Calculations on Al2YN3 (space group P21/m) with GGA-PBEsol yield a volume of 10.6 Å^3/atom.